DFT results

NiAs-type MgSe [P63/mmc]
functional: the study of doping limits (r2SCAN+rVV10, against HSE06's band edges)
p-type doping limit above the valence-band top: -0.38 eV
n-type doping limit below the conduction-band bottom: 0.41 eV

spinel MgIn2O4 [Fd-3m]
functional: the study of doping limits (r2SCAN, against HSE06's band edges)
p-type doping limit above the valence-band top: 2.03 eV
n-type doping limit below the conduction-band bottom: -0.30 eV

Cs2ZnO2 [I4/mmm]
functional: the study of doping limits (r2SCAN, against HSE06's band edges)
p-type doping limit above the valence-band top: 0.56 eV
n-type doping limit below the conduction-band bottom: -0.25 eV

CuBS₂ [Pna2₁]
functional: the study of doping limits (r2SCAN, against HSE06's band edges)
p-type doping limit above the valence-band top: -0.57 eV
n-type doping limit below the conduction-band bottom: 1.95 eV

CdKP [P4/nmm]
functional: the study of doping limits (r2SCAN, against HSE06's band edges)
p-type doping limit above the valence-band top: -0.41 eV
n-type doping limit below the conduction-band bottom: -0.11 eV

Mg₂CuO₂Cl [R-3m]
functional: the study of doping limits (r2SCAN, against HSE06's band edges)
p-type doping limit above the valence-band top: -0.24 eV
n-type doping limit below the conduction-band bottom: 1.76 eV

CuLaSe₂ [P2₁/c]
functional: the study of doping limits (r2SCAN, against HSE06's band edges)
p-type doping limit above the valence-band top: -0.01 eV
n-type doping limit below the conduction-band bottom: 0.92 eV
higher doping limit: 0.92 eV

InScBaSe₄ [Pnma]
functional: the study of doping limits (r2SCAN+rVV10, against HSE06's band edges)
p-type doping limit above the valence-band top: 0.11 eV
n-type doping limit below the conduction-band bottom: 0.25 eV

ZnMg₃Te₄ [P-43m]
functional: the study of doping limits (r2SCAN, against HSE06's band edges)
p-type doping limit above the valence-band top: 0.55 eV
n-type doping limit below the conduction-band bottom: 0.73 eV
lower doping limit: 0.55 eV